According to r2SCAN+D3(BJ), a sheet of Sn3S4Se2 in C2/m (2 layers) has a CBM depth below vacuum of 5.19 eV.

At the DFT-r2SCAN level, a (1 1 0)-oriented surface of SnZrS4 in No. 74 (thickness t = 5.1 Å) shows a CBM depth below vacuum of 4.66 eV.

At the DFT-PBEsol level, a (3 1 1)-oriented surface of α-elemental tin (5.9 Å film with H-terminated surfaces) shows a CBM depth below vacuum of 3.69 eV.

According to mBEEF, a (10-10)-oriented surface of AuRb2Cl in No. 166 (thickness t = 8.1 Å) has a CBM depth below vacuum of 2.25 eV.

At the HSE06+D3 level, a free-standing 2D crystal of CaOCl in No. 12 (1-layer slab) shows a CBM depth below vacuum of 3.25 eV.

According to DFT-HSE06, a (1 0 0)-oriented surface of Ag5F3Br2 in No. 12 (thickness t = 10.3 Å) has a CBM depth below vacuum of 5.05 eV.

According to vdW-DF-cx, a (0 1 0)-oriented surface of strontium zincate (SrZnO2) in No. 33 (thickness t = 10.8 Å) has a CBM depth below vacuum of 1.62 eV.

At the DFT-r2SCAN level, a (11-20)-oriented surface of potassium hexafluorobromate(V) (KBrF6) in No. 166 (thickness t = 7.7 Å) shows a CBM depth below vacuum of 4.46 eV.

According to HSE12, a (0 1 0)-oriented surface of AlBa2SiP in No. 11 (thickness t = 13.0 Å) has a CBM depth below vacuum of 2.33 eV.

According to r2SCAN+D3(BJ)-ATM, a (1 0 0)-oriented surface of Zn2CdSTe2 in No. 119 (thickness t = 4.2 Å) has a CBM depth below vacuum of 3.29 eV.

At the sX-LDA level, a (1 0 0)-oriented surface of AgIBr2 in No. 12 (thickness t = 11.0 Å) shows a CBM depth below vacuum of 5.28 eV.

At the DFT-r2SCAN level, a (11-20)-oriented surface of caesium nickel bromide (CsNiBr3) in No. 194 (thickness t = 14.8 Å) shows a CBM depth below vacuum of 4.36 eV.

At the WC level, a free-standing 2D crystal of In3SeF7 (remark: doubtful) shows a CBM depth below vacuum of 4.49 eV.

At the DFT-r2SCAN level, a (0 0 1)-oriented surface of SnGe2 in No. 74 (12.0 Å film with H-terminated surfaces) shows a CBM depth below vacuum of 4.01 eV.

According to DFT-HSE06, the (110) surface of Lu2Zr2O7 in C2/m (5.4 Å film) has a CBM depth below vacuum of 2.67 eV.

At the DFT-r2SCAN level, the (11-20) surface of InAl3N4 in R3m (6.4 Å film) shows a CBM depth below vacuum of 3.75 eV.

At the DFT-PBEsol level, a (11-20)-oriented surface of GaHgSbTe in No. 160 (thickness t = 11.1 Å) shows a CBM depth below vacuum of 4.10 eV.

According to HISS, a (1 0 0)-oriented surface of Cd3Se2Te in No. 44 (thickness t = 13.2 Å) has a CBM depth below vacuum of 4.07 eV.

At the HLE17 level, the (100) surface of BeZn2SSe2 in Imm2 (5.7 Å film) shows a CBM depth below vacuum of 4.23 eV.

According to DFT-r2SCAN, a film, in (11-20) orientation, of In4NP3 (with a thickness of about 10 Å) has a CBM depth below vacuum of 4.47 eV.

According to DFT-r2SCAN, a (1 1 0)-oriented surface of Mg2SeTe in No. 123 (thickness t = 17.1 Å) has a CBM depth below vacuum of 3.79 eV.

At the DFT-HSE06 level, a (11-20)-oriented surface of rubidium hexafluoridobromate(V) (RbBrF6) in No. 166 (thickness t = 11.7 Å) shows a CBM depth below vacuum of 3.70 eV.

According to HSEsol, a film, in (11-20) orientation, of Y2CF2 (with a thickness of about 7 Å, orientation given in the ordered crystal's own axes) has a CBM depth below vacuum of 1.51 eV.

According to r2SCAN+D4, a (11-20)-oriented surface of Al2In2NP3 in No. 156 (thickness t = 9.6 Å) has a CBM depth below vacuum of 4.33 eV.

According to DFT-r2SCAN, a (10-10)-oriented surface of Mo2FeKO8 in No. 164 (thickness t = 9.8 Å) has a CBM depth below vacuum of 4.69 eV.

At the DFT-HSE06 level, a (11-20)-oriented surface of Zn2Ca2SiGe in No. 187 (thickness t = 8.4 Å) shows a CBM depth below vacuum of 3.11 eV.

According to PBEsol+SOC, a (10-10)-oriented surface of CrLiRb2Br6 in No. 164 (thickness t = 6.3 Å) has a CBM depth below vacuum of 3.79 eV.

According to r2SCAN+D3(BJ)-ATM, a (10-11)-oriented surface of diniobium trioxide (Nb2O3) in No. 148 (thickness t = 12.5 Å) has a CBM depth below vacuum of 4.02 eV.

At the DFT-PBEsol level, a (0 0 1)-oriented surface of aragonite calcium carbonate (thickness t = 7.9 Å) shows a CBM depth below vacuum of 0.88 eV.

According to AM05, a (1 1 0)-oriented surface of AuCs5Br4 in No. 139 (thickness t = 14.4 Å) has a CBM depth below vacuum of 1.23 eV.

At the r2SCAN+rVV10 level, a (0 1 0)-oriented surface of PbGe2F6 in No. 12 (thickness t = 13.9 Å) shows a CBM depth below vacuum of 2.17 eV.

At the DFT-PBEsol level, the point defect Te_S (site 2 of 2) in a sheet of HfS2Br2 (substitution level 1/12) shows a CBM depth below vacuum of 4.30 eV.